Calculated properties

Crystal & Symmetry & Case & Functional & Remark & Result \\
\hline
am-InGaZnO$_4$ & - & O atom (bonded to 2 Ga and 1 Zn; 3.39 Å from the defect) at an O vacancy (charge +2; the missing O was bonded to 1 In and 2 Zn; nearest metals In at 2.2 Å, Zn at 2.4 Å, Zn at 2.5 Å, Ga at 2.7 Å and Ga at 2.8 Å) & r2SCAN & not checked against measurements; a learned potential made the glass; without the cell's charged background, about 0.2 eV higher per unit of positive charge; with the core hole its sign may differ & initial-state O 1s binding-energy shift (relative to its element's mean in the defect-free film) 0.37 eV; initial-state O 1s binding-energy shift (relative to the same atom without the defect) 0.42 eV \\
isolated neutral Zr–Bi atom pair & - & lowest electronic state found, head-on collision, vs. center-of-mass energy & scalar-relativistic Hartree-Fock & not checked against measurements & distance of closest approach (at 1000 eV) 0.746 Å; distance of closest approach (at 3000 eV) 0.541 Å \\
amorphous SiO2 with 4.1 Si-CH3 per nm² & - & etch step (*O)2Si(CH3)2 + HF(g) + NH3(g) → (*O)2SiF(CH3) + CH4(g) + NH3(g) (HF replacing CH3, with NH3 as the proton's relay), at the Si that starts bonded to O at 1.64, O at 1.65, C at 1.84 and C at 1.85 Å, whose 1.84 Å bond breaks, 1.45 nm² cell & HSE06-D3(BJ)//r2SCAN+rVV10 & may include the release of crowding strain; one patch of a glass that a learned potential made; one site of one small amorphous model & calculated gap of the thin slab with its surface states (after the step, with any gaseous product gone) 7.31 eV; highest occupied level of the slab (after the step, with any gaseous product gone, relative to vacuum) -8.29 eV; lowest unoccupied level of the slab (after the step, with any gaseous product gone, relative to vacuum) -0.98 eV \\
gaseous Al2(C4H11N2)2(Me)4 (C4H11N2 has SMILES CC(C)(C)N[NH-]) & - & from the crystal with space group Pca21, 4 formula units per primitive cell, hypothetical packing copied from the Ga analogue, an ordered model of a disordered crystal & rev-vdW-DF2 & - & dipole moment 0.00 D; mean Al-C bond length 1.972 Å; mean Al-N bond length 1.981 Å \\
RuCp2 adsorbed on bare monoclinic HfO2(-111) & - & coverage 0.76 per nm², intact & ωB97M-V//r2SCAN+rVV10 & not checked against measurements & adsorption energy (negative if bound) -1.02 eV \\
Ge$_2$LaRh & Cmcm, no. 63 & r2SCAN cell and atomic positions, with b > a > c & r2SCAN with spin–orbit coupling + Boltzmann transport with a constant mean free path & not checked against measurements & transverse orbital magnetoresistance Δρ/ρ (averaged over three axes, with field times mean free path at 100 T nm) 2.1 %; transverse orbital magnetoresistance Δρ/ρ (averaged over three axes, with field times mean free path at 1000 T nm) 46 %; longitudinal orbital magnetoresistance Δρ/ρ (averaged over three axes, with field times mean free path at 100 T nm) 0.82 %; longitudinal orbital magnetoresistance Δρ/ρ (averaged over three axes, with field times mean free path at 1000 T nm) 20 % \\
a single Co adatom on Mo(110) with W in a quarter of its top layer & - & - & transition-state theory on RPBE with r2SCAN+rVV10's prefactor & not checked against measurements; functionals disagree on its spin; the added element's arrangement is assumed & rate per path of hopping in the easiest direction (25 °C) 1100 s⁻¹; rate per path of hopping in the easiest direction (100 °C) 83000 s⁻¹; rate per path of hopping in the easiest direction (250 °C) 1.2e+07 s⁻¹; rate per path of hopping in the easiest direction (400 °C) 1.9e+08 s⁻¹ \\
Si-substituted rutile TiO$_2$ (1 Si_Ti per 8-f.u. cell) & - & Cm phase, epitaxially strained in the (110) plane to match IrO$_2$, ideal rutile parent axes ordered a ≤ b & r2SCAN+rVV10 & not checked against measurements; for one orientation of the dopants; undoped rutile TiO2 comes out much too soft; includes local shifts around the defects & mean polar displacement of Ti along a 0.025 Å; mean polar displacement of Ti along b 0.025 Å; mean polar displacement of Ti along c 0.221 Å \\
polar Pca2₁ HfO$_2$ containing Mg on 9.38% of cation sites together with compensating O-site vacancies on 4.69% of O sites & - & cell and ions relaxed to zero stress, single Hf$_{29}$Mg$_3$O$_{61}$ SQS cell, single-domain state, 1 along the long axis, 3 along P measured from the fluorite phase & HSE06 & not checked against measurements & elastic constant C11 323 GPa; elastic constant C22 380 GPa; elastic constant C33 382 GPa; elastic constant C23 120 GPa; elastic constant C13 96 GPa; elastic constant C12 125 GPa \\
CH$_2$C(a) → CHC(a) + H(a) on the Ni(111) facet & - & - & r2SCAN+rVV10//rev-vdW-DF2 & the same calculation in rev-vdW-DF2 missed its lab check & activation barrier from the adsorbed reactant 0.75 eV \\
4H-SiC & P63mc & B on C's site next to interstitial O, 4H polytype, charge 0, spin 1/2, on the hexagonal site of C, about Cs symmetry, nucleus: Si with 1 O at 1.85 Å, 3 C at 1.86 to 1.91 Å and 1 B at 2.09 Å, 2.09 Å from the atom with the most spin & r2SCAN on HSE06 geometries & this charge is never the stable one; the isotropic part lacks core polarization & isotropic ²⁹Si hyperfine coupling a -61.8 MHz; axial ²⁹Si hyperfine coupling b (A∥ = a + 2b) -17.9 MHz \\
one added water molecule (whole or as two hydroxyls) in amorphous In-Ga-Zn oxide (In:Ga:Zn = 2:1:2) & - & at a site beside a void where it rests at charge 0 as two hydroxyls, with O bonded to In at 2.10 Å, In at 2.12 Å, and O bonded to Zn at 2.06 Å, Zn at 2.16 Å, In at 2.32 Å & HSE06 & a learned potential made the glass; not checked against measurements, and a related check on crystals missed; one site in one model; includes a lasting rearrangement of the glass & energy as two hydroxyls less that as the whole molecule -0.72 eV \\